According to PBE0, CaI2 (Pnnm) has a calculated smallest direct gap of 5.271 eV.
At the DFT (PBE) level, MgO₂Zn (P3m1) (+3.6% biaxial strain parallel to (0001)) shows a static dielectric constant of 8.8.
According to DFT (PBEsol), Al₂GaN₄Y (Pm) has a hole mass (harmonic mean over directions) of 2.282 m_e, a shear modulus (Hill average) of 64.03 GPa, a Young's modulus (Hill average) of 169.9 GPa, a Poisson's ratio (Hill average) of 0.327 and a longitudinal speed of sound in a polycrystal of 7.435 km/s.
As measured, ZnSe (F-43m) has an electron mass of 0.16 m_e (zone-centre band edge, estimated for 0 K). At the DFT (PBEsol) level, ZnSe (zinc selenide) (R3m) shows an electron effective mass of 0.09 m_e.
According to DFT-LDA, Cu₅Pt (Cmmm) (uniaxial strain ∥ [001]: +1%) has a calculated band gap of 0.00 eV.
According to DFT (PBEsol), LaYO₃ (lanthanum yttrium oxide) (P3m1) (external pressure of 5 GPa) has a lattice constant a of 3.753 Å, a lattice constant c of 5.781 Å, a density of 6.494 g/cm³, a mean distance to the nearest neighbour of 2.288 Å, a shortest distance from Y to its first shell of neighbours of 2.184 Å and a longest distance from Y to its first shell of neighbours of 2.213 Å.
At the RPBE level, silicon-II (uniaxial strain ∥ [110]: +2.4%) shows a density of states within about 0.2 eV of the Fermi level of 0.367 states/eV per atom, a mean Fermi velocity of 12.63 10⁵ m/s and a uniaxial stress, positive in tension of 3.619 GPa.
According to DFT (PBEsol), Al₃Cd₂InO₈ (Cm) (+1.5% biaxial strain parallel to (001)) has a longest distance from In to its first shell of neighbours of 2.230 Å and a strain normal to the (001) plane of -1.639 %.
According to DFT (PBE), Mg₂S₃SeZn₂ (Amm2) (-2% biaxial strain parallel to (100)) has a lattice constant a of 4.043 Å, a lattice constant b of 7.830 Å, a lattice constant c of 11.09 Å, a density of 3.355 g/cm³, a mean distance to the nearest neighbour of 2.392 Å and a shortest distance from S to its first shell of neighbours of 2.354 Å.
According to DFT (PBEsol), rhombohedral Al4C3 (R-3m) (+3% biaxial strain in the (0001) plane) has a static dielectric constant of 19.8.
At the DFT (PBE) level, Si₄TiZr (F222) (-0.8% biaxial strain parallel to (010)) shows a volume of 15.3 Å³/atom.
According to TPSS, AlAs₄Ga₃InSb (Cm) (remark: doubtful: it includes the strain energy of another functional's geometry) has a formation energy of -0.27 eV/atom.
According to PET-OMat-S (machine-learned potential), BrMg₂Sb (R3̄m) (remark: without LO-TO splitting) has a highest zone-center phonon of 231 cm-1.
According to DFT (PBE), Ba3FeSb3 (Cmce) has a volume of 38.3 Å³/atom.
At the rev-vdW-DF2 level, MnPbCl6 (R3) shows a magnetic moment of 0.38 μB/atom.
According to DFT (PBEsol), As₂FMg₂Mo (P6̄m2) has a density of states within about 0.2 eV of the Fermi level of 0.298 states/eV per atom.
At the DFT (PBEsol) level, Na₃VO₄ (sodium orthovanadate) (I4̄2m) (+0.8% biaxial strain parallel to (001)) shows an energy relative to the unstrained cell of 0.223 meV/atom and a mean in-plane stress, positive in tension of 0.401 GPa.
At the revTPSS level, MoSi₄Ti₂V (Pmmm) shows a volume of 13.8 Å³/atom.
At the PET-MAD-S 1.6 (machine-learned potential) level, C₂HfNb (P4/mmm) shows a lowest optical phonon at the zone centre (negative if imaginary) of 160.3 cm⁻¹.
According to DFT (r2SCAN), MoW2O9 (Cmmm) (+1.5% uniaxial strain along [001]) has a lattice constant a of 7.375 Å, a lattice constant b of 12.76 Å, a lattice constant c of 3.852 Å, a density of 5.567 g/cm³, a mean distance to the nearest neighbour of 1.904 Å and a shortest distance from Mo to its first shell of neighbours of 1.896 Å.
According to PET-MAD-S 1.6 (machine-learned potential), chalcopyrite copper gallium telluride (uniaxial strain ∥ [001]: +1.5%) has a volume of 27.5 Å³/atom.
At the DFT (PBEsol) level, a free-standing 2D crystal of Se₃TeW₂ (εyy = +2.25%, other strain components zero, y in-plane and ⊥ shortest lattice vector) (remark: doubtful) shows an ionization potential of 5.27 eV.
At the PBE+D3 level, GaSSeTl (P3m1) (remark: doubtful: it includes the strain energy of another functional's geometry) shows a formation energy of -0.38 eV/atom.
According to PET-OMAD-S+D3(BJ) (machine-learned potential), triclinic CaGe₂O₅ (uniaxial strain ∥ [010]: +1.5%) has an energy relative to the unstrained cell of 1.328 meV/atom and a uniaxial stress, positive in tension of 2.650 GPa.